Calculated properties

## distrontium cuprate(001) surface (space group #71), film thickness 18.8 Å
optB86b-vdW results
remark: doubtful
density of states within about 0.2 eV of the Fermi energy: 0.115 states/eV per atom

## Fe2SeTe (space group #187)
WC results
density of states within about 0.2 eV of the Fermi energy: 1.127 states/eV per atom
DOS spin polarization near EF: -41.05 %
largest on-site spin moment: 2.106 μ_B

## MnFePdNi(110) surface (space group #99), film thickness 3.8 Å
r2SCAN results
density of states within about 0.2 eV of the Fermi energy: 0.736 states/eV per atom
DOS spin polarization near EF: -59.01 %
largest on-site spin moment: 4.108 μ_B

## antimony, (0001) film, thickness of about 7 Å, with substitution of the outermost Sb by As
PW91 results
remark: doubtful
density of states within about 0.2 eV of the Fermi energy: 0.186 states/eV per atom

## Al2Cu, (101) film, thickness of about 10 Å, with substitution of the outermost Cu by Ir
PW91 results
remark: doubtful
density of states within about 0.2 eV of the Fermi energy: 0.354 states/eV per atom

## TaSiC2(10-10) surface (space group #186), film thickness 8.3 Å
PBE results
density of states within about 0.2 eV of the Fermi energy: 0.189 states/eV per atom

## Cu3Se2(100) surface (space group #113), film thickness 12.5 Å
PBEsol results
density of states within about 0.2 eV of the Fermi energy: 0.680 states/eV per atom

## Ta2ZrN3 (space group #189)
PBE results
density of states within about 0.2 eV of the Fermi energy: 0.248 states/eV per atom